Calculated properties

According to r2SCAN+rVV10, CdMgSSe (P3m1, #156) has a formation energy of -1.2 eV/atom.
According to mBEEF, scandium(III) telluride (Sc2Te3) (P-3m1, #164) (remark: doubtful: it includes the strain energy of another functional's geometry) has a formation energy of -1.3 eV/atom.